N substituting for O near the a-Al2O3/a-InGaZn4O7 interface, z = 5.2 Å into a-Al2O3 (z = 0 at interface 1), bonding neighbors: 3 Al
functional: HISS
remark: one site in one model; a metastable level in HSE06; the same calculation in HSE06 missed its lab check
E(+1/0) − EV, with EV of amorphous InGaZn4O7: 2.64 eV
E(0/-1) − EV, with EV of amorphous InGaZn4O7: 2.64 eV

N substituting for O near the a-HfO2/a-InGaZn4O7 interface, z = 5.5 Å into a-HfO2 (z = 0 at interface 2), bonding neighbors: 4 Hf
functional: HISS
remark: one site in one model; a metastable level in HSE06; the same calculation in HSE06 missed its lab check
E(0/-1) − EV, with EV of amorphous InGaZn4O7: 2.14 eV